{"formula": "Hg2As3I", "sg": "C2/c", "xc": "PET-OMat-S (machine-learned potential)", "wavenumber of the lowest-lying optical phonon at the Brillouin zone centre (negative if imaginary) [1/cm]": 25.11}